Calculated properties

AMSET without the carriers' screening of phonons (r2SCAN's bands fitted to HSE06's, with spin-orbit coupling) gives Mg2Si2AsP3 (#5) an AMSET hole drift mobility at T = 900 K of 11 cm² V⁻¹ s⁻¹, an AMSET-predicted Seebeck coefficient α at nh = 10¹⁹ cm⁻³ and T = 900 K of 494 uV/K, an AMSET hole mobility along the second-best axis at 900 K of 11 cm² V⁻¹ s⁻¹, a polar optical phonon scattering rate of holes in the pure crystal at 900 K of 130.2 per ps, a ratio of POP to total scattering rate for holes in the pristine crystal at T = 900 K of 83 % and a ratio of the maximum p-type power factor along the best axis to the worst-axis power factor at the same carrier concentration (AMSET, 900 K) of 1.2.
PBEsol+DMFT at 600 K with no U on the anions gives Fe5(PO4)4 (#2) (remark: with a gap that is probably too wide) a photon energy at which an insulator's DMFT absorption coefficient reaches 5 μm⁻¹ of 5.3 eV, an optical absorption coefficient α at λ = 633 nm (DMFT) of 0.0 per μm, a 633 nm optical reflectivity within DMFT of 7 % and a fraction of incident solar energy absorbed by the 200 nm insulating layer in DMFT of 0.00 %.